amorphous Ga2O3, O atom (bonded to 3 Ga; 2.73 Å from the defect) at an O vacancy holding two H (charge 0; as two H on metals; the missing O was bonded to 3 Ga; nearest metals Ga at 1.7 Å, Ga at 2.1 Å, Ga at 2.9 Å, Ga at 3.2 Å and Ga at 3.5 Å); LAK on r²SCAN geometries (remark: such values missed their lab check; a learned potential made the glass); electric quadrupole coupling constant C_Q of the O-17 nucleus: 6.05 MHz
intermediate of the gas-phase ligand exchange Ta(N(CH3)2)5 + Al(CH3)3 → Ta(N(CH3)2)4(CH3) + Al(N(CH3)2)(CH3)2, singlet, with both the old and the new bonds; ωB97X-D3(BJ); entropy minus the summed entropies of the isolated reactants, all at 1 bar and 298 K: -239.6 J/(mol K); net Hirshfeld charge on the first reactant moiety: 0.19 e
reaction Cu(acac) + SiH₂Cl₂ → Cu(SiH₂Cl)(acac)Cl in the gas phase, acac: acetylacetonate; r²SCAN-D4 on a saddle from the learned potential OrbMol-v2 (remark: not checked against measurements; DFT didn't confirm this saddle); transition-state electronic energy relative to the separated reactants, triplet path: 93.0 kJ/mol
transfer of one hydrogen atom from Si₃H₈* to the surface, leaving SiH₃SiHSiH₃*, on Cl-modified NiSi(111) (Ni/Si-terminated, 6.9 preadsorbed Cl/nm²), 1.16 nm² cell; RPBE//rev-vdW-DF2 (remark: not checked against measurements; an adsorbed state may be short-lived; the layer rearranges into a higher form than its reference, and a lower one may exist); reaction energy for separately adsorbed reactants and products: 0.44 eV
amorphous In-Zn oxide (In:Zn = 1:5), In atom (bonded to 5 O; 3.35 Å from the defect) at an O vacancy holding one H (charge +1; as H on metal; the missing O was bonded to 4 Zn; nearest metals Zn at 1.9 Å, Zn at 2.0 Å, Zn at 2.2 Å, Zn at 2.3 Å and Zn at 2.7 Å); r²SCAN (remark: such values missed their lab check, which had only other elements; a learned potential made the glass); ¹¹⁵In NQCC (C_Q): -159 MHz; η_Q: 0.78
Al(C₂H₅)* on Al/Ru-terminated RuAl(110); rev-vdW-DF2; minimum adsorbate–surface Al–Ru distance: 2.46 Å; shortest adsorbate-surface Al-Al bond length: 2.83 Å; Al–C bond length in the adsorbate: 1.98 Å; C–H bond length in the adsorbate: 1.10 Å; C–C bond length in the adsorbate: 1.54 Å
clean TiN(100) surface after addition of 1.4 F/nm², recoil ejection of TiF from the surface, kick along the outward normal to the group TiF as a whole, which has 5 Ti-N bonds to the surface and whose Ti lies 1.83 Å below the highest atom, 0.71 nm² cell at 0 K; r²SCAN (remark: not checked against measurements); unrelaxed removal energy of neutral TiF (all atoms fixed): 8.26 eV
rearranged form of fluorinated wurtzite ZnO(10-10), with F, recoil ejection of F from the surface, kick along the outward normal to the F atom, which has 2 F-Zn bonds to the surface and is outermost, 1.34 nm² cell at 0 K; r²SCAN+rVV10 on r²SCAN geometries (remark: not checked against measurements); energy to remove a neutral F atom to infinity without relaxation: 5.59 eV
gaseous Bi(SH), name: (sulfanyl)bismuth; binary-encounter-Bethe (BEB) theory on G0W0 levels//ωB97X-D3(BJ) (remark: not checked against measurements); electron energy at which the ionization cross section peaks: 51 eV
amorphous multicomponent oxide with In, Ga and Zn cations in a mole ratio of 2:3:1, O atom (bonded to 1 In and 2 Ga; to 1 In, 2 Ga and 1 Zn without the defect; 2.37 Å from the defect) at an O vacancy (charge +2; the missing O was bonded to 1 In and 2 Ga; nearest metals In at 1.9 Å, Ga at 2.5 Å, Ga at 2.6 Å, Ga at 3.0 Å and Ga at 3.3 Å); LAK on r²SCAN geometries (remark: such values missed their lab check; a learned potential made the glass); electric quadrupole coupling constant C_Q of the O-17 nucleus: 4.05 MHz
amorphous In-Zn oxide (In:Zn = 5:1), In atom (bonded to 5 O; 2.57 Å from the defect) at an O vacancy holding two H (charge 0; as two H on metals; the missing O was bonded to 3 In; nearest metals In at 1.8 Å, In at 2.2 Å, In at 2.3 Å, In at 3.1 Å and In at 3.3 Å); r²SCAN (remark: such values missed their lab check, which had only other elements; a learned potential made the glass; includes a lasting rearrangement of the glass); ¹¹⁵In NQCC (C_Q): -151 MHz; η_Q: 0.55
aqueous oxidation of the Ge-Ge bond of GeH2-Ge on an edge of a ten-atom cage cut from germanium and capped with H, as on a (100) face (a cluster model of germanium) by H2O2, 3 further explicit waters, etchant at 1 mol/L, one-step oxidation; ωB97M-V/SMD//B3LYP-D4 (remark: this method missed its lab check; B3LYP-D4 and ωB97M-V disagree, so the saddle may be misplaced; probably too high, as this functional overestimates saddles with a long O-O bond; ωB97M-V's barriers for Ge and SiGe are far above those from measured etch rates); Gibbs free energy barrier at 25 °C (largest rise from the reactants or any preceding minimum): 172.7 kJ/mol; base-10 logarithm of the per-bond Eyring rate in s⁻¹ at 25 °C and an etchant concentration of 1 mol L⁻¹: -17.5; log k_2 (Eyring, per bond, k_2 in M⁻¹ s⁻¹, 25 °C, infinite dilution): -17.5
wurtzite AlN [P6₃mc], Ti_Al-Zn_Al pair, charge -1, spin 1/2, about Cs symmetry, nucleus: Al with 4 N at 1.84 to 1.90 Å, 3.12 Å from the atom with the most spin, mean of 2 alike; PBEsol on HSE06 geometries (remark: the isotropic part lacks core polarization); isotropic hyperfine parameter a for ²⁷Al: 5.86 MHz; ²⁷Al anisotropic hyperfine constant b (A∥ = a + 2b): 0.88 MHz
bare Ru(0001), C atom (bonded to 3 C and Hf) of intact adsorbed Hf(MeCp)2Me(OMe), coverage 0.63 per nm²; r²SCAN on r²SCAN+rVV10 geometries (remark: partly dissociated, with a bond stretched by over 18%; at best metastable, as a reacted form is lower); Q_Bader of C (ground state): -0.01 e; Bader atomic charge q(C) in the core-hole final state, hole charge counted: -1.26 e; ΔN_Bader of the adsorbate (core-hole state minus ground state, overestimates charge transfer): 0.74
gas-phase ligand exchange SiH(CH3)3 + Si(CH3)3(N(CH3)2) → SiH(CH3)2(N(CH3)2) + Si(CH3)4; CCSD(T)//ωB97X-D3(BJ) (remark: not checked against measurements); enthalpy of reaction at 298 K: 1.1 kJ/mol
α-Al2O3 [R-3c], Cr on Al's site, charge +1, spin 1, about C1 symmetry, nucleus: Cr with 6 O at 1.84 to 1.96 Å, part of the defect and with the most spin; DD-PBE0 on HSE06 geometries (remark: transition-metal guests' couplings missed their lab check; the orbital term is left out, and may be large); ⁵³Cr isotropic HFCC a_iso: 29.0 MHz; b(⁵³Cr) (hyperfine convention A∥ = a_iso + 2b): 10.2 MHz